Calculated properties

[r²SCAN] carbon at the Σ13 (510)[001] symmetric tilt boundary of body-centered cubic Mo, minimum-energy interstitial configuration, one solute per 0.76 nm² (remark: this method missed its lab check): segregation energy relative to an interstitial site in bulk Mo (negative = favorable segregation) = -2.65 eV
[ωB97M-V//ωB97X-D3(BJ)] gas-phase dissociation Hf(NHMe)(OMe)3⁻ → Hf(OMe)3⁻ + NHMe (remark: not checked against measurements; the ion is at best metastable): reaction energy for dissociation at 0 K = 3.19 eV
[rev-vdW-DF2//r²SCAN+rVV10] Si(nPr)(OMe)3 adsorbed on hydroxylated anatase TiO2(001), with 4.7 terminal OH per nm², coverage 0.78 per nm², intact (remark: not checked against measurements; the real surface's reconstruction is left out): E_ads (negative for stable adsorption) = -1.25 eV
[CCSD(T) with measured sublimation enthalpies] reaction IrCl(CO)3(g) + 1/4 N2H4(g) → Ir(s) + 3 CO(g) + 1/4 N2(g) + HCl(g): change in enthalpy on reaction, ΔH, at 298 K = 1.04 eV
[ωB97M-V/SMD//B3LYP-D4 with 12 explicit outer waters and a learned potential's vibrations] the aqueous conversion of [Cu(C4H4O4)(H2O)5] (octahedral, doublet, ligand bound by 1 carboxyl O) to [Cu(C4H4O4)(H2O)2] (square planar, doublet, ligand bound by 2 carboxyl O), balanced by liquid water; ligand, in any protonation state: succinate (remark: not checked against measurements; unsure by about 10 kJ/mol): ΔG° at 25 °C = 28.0 kJ/mol
[LAK on r²SCAN geometries] amorphous In-Ga-Zn-O (In:Ga:Zn = 1:1:2), In atom (neighbours O at 2.09, 2.13, 2.19, 2.20, 2.23 and 2.29 Å; nearest metal Zn at 2.99 Å; 5.05 Å from the defect) at an O vacancy (charge +1; the missing O was bonded to 1 Ga and 2 Zn; nearest metals Ga at 1.9 Å, Zn at 2.1 Å, Zn at 2.5 Å, Zn at 3.2 Å and Ga at 3.3 Å) (remark: a learned potential made the glass; this form is never the stable one in HSE06): l = 0 component of the spin population in the atom's PAW augmentation sphere = 0.002 electrons, p-projected spin density integrated over the atomic PAW sphere = 0.002 electrons, n_d↑ − n_d↓ in the atom's PAW sphere = 0.001 electrons
[ωB97M-V without VV10//ωB97X-D3(BJ)] gaseous Re(OMe), name: methoxorhenium (remark: not checked against measurements): rotationally averaged electronic polarisability in the static limit = 11.7 Å³
[PBEsol on rescaled r²SCAN geometries] Ru (P63/mmc), free-standing 1.51 nm diameter [2-1-10] nanowire, 36 atoms per repeat (remark: not checked against measurements): energy per atom relative to the bulk crystal at 0 K = 0.768 eV per atom, energy relative to bulk, normalised to the nominal surface area (T = 0 K) = 3.48 J/m^2
[RPBE-D3//r²SCAN+rVV10] Cl₂ on hydroxylated α-cristobalite SiO₂(101) with 4.9 Q3 silanols per nm², associative (non-dissociative) adsorption at 0.61 nm⁻² (remark: the same calculation in r2SCAN+rVV10 missed its lab check): E_ads (negative for stable adsorption) = -0.25 eV
[B2GP-PLYP-D3(BJ)//ωB97X-D3(BJ)] gas-phase dissociative ionization e⁻ + MgCl(OiPr) → Mg(OiPr)⁺ (rearranged) + Cl + 2 e⁻ (remark: not checked against measurements): reaction threshold energy from thermochemistry at 0 K = 11.88 eV
[PBE0-D3(BJ)//ωB97X-D3(BJ)] electron-impact cracking of CHFClBr gas to CHClBr⁺ + F + 2e⁻: reaction threshold energy from thermochemistry at 0 K = 12.69 eV
[rev-vdW-DF2//r²SCAN+rVV10] otherwise H-covered Si(001) with a (2×1) reconstruction, reaction SiH3CH3(g) → SiH3* + CH3* (dissociative adsorption) at neighbouring atoms of two dimers in one row (bare Si and bare Si), surface supercell of 2.36 nm² (remark: r2SCAN+rVV10 missed its lab check on barriers): transition-state energy relative to the adsorbed state = 1.04 eV, apparent activation energy (TS relative to the separated reactants) = 0.56 eV, reverse activation energy = 3.06 eV, overall energy barrier (largest rise from any state to a later one) = 1.04 eV